oxygen-vacancy–hydrogen complex near the interface of SiO₂-capped polar GaN, amorphous SiO₂ on GaN(0001̄) (N face), interface no. 2, 1.4 Å from the interface into the SiO₂ by r²SCAN (remark: one site in one model; one charge is only metastable; its depth differs with its charge; the same calculation in HSE06 missed its lab check) → transition level above valence band of GaN (0/-1) 2.46 eV
V_N near the Al₀.₅Ga₀.₅N/GaN(0001) interface, with the Al₀.₅Ga₀.₅N pseudomorphic, 6.0 Å into the Al₀.₅Ga₀.₅N from interface 1, the Ga-face (0001) of GaN against Al₀.₅Ga₀.₅N, site bonded to 2 Al + 2 Ga by r²SCAN (remark: one site in one model; a metastable level in HSE06; the same calculation in HSE06 missed its lab check) → transition level above valence band of GaN (+3/+2) 0.20 eV, transition level above valence band of GaN (+2/+1) 0.07 eV
Si on Ga's site with added H near the interface of Al2O3 on GaN(0001), 0.9 Å into the GaN from interface 1, the Ga face, (0001), of GaN against Al2O3 by TASK (remark: one site in one model; one charge is only metastable; the passivant doesn't stay bonded at the defect; the same calculation in HSE06 missed its lab check) → transition level above valence band of GaN (+2/+1) 3.84 eV
gallium vacancy near the interface of Al₂SiO₅ with the (0001) surface of GaN, d = 3.5 Å into GaN, interface 1: Ga-polar GaN(0001)/Al₂SiO₅ by TASK (remark: one site in one model; the same calculation in HSE06 missed its lab check) → transition level above valence band of GaN (-2/-3) 1.92 eV
(V_N + O) near the interface of GaN(0001) with overlying HfO₂, d = 1.5 Å into GaN, interface 1: Ga-polar GaN(0001)/HfO₂ by TASK (remark: one site in one model; a metastable level in HSE06; the same calculation in HSE06 missed its lab check) → transition level above valence band of GaN (+1/0) 3.11 eV
N vacancy with added H and F near the interface of Si3N4 on the polar faces of GaN, amorphous Si₃N₄ on GaN(0001) (Ga face), interface no. 1, 1.2 Å from the interface into the Si₃N₄ by r²SCAN (remark: one site in one model; the glass itself may hold the carrier; the same calculation in HSE06 missed its lab check) → transition level above valence band of GaN (+3/+1) 0.82 eV
gallium vacancy near the heterointerface of pseudomorphic Al₀.₂₅Ga₀.₇₅N grown on GaN(0001), 1.6 Å into Al₀.₂₅Ga₀.₇₅N from interface 1, Ga-face (0001) GaN against Al₀.₂₅Ga₀.₇₅N, site bonded to 4 N by TASK (remark: one site in one model; the defect moves or rebonds away from this site; the same calculation in HSE06 missed its lab check) → transition level above valence band of GaN (+3/0) 0.12 eV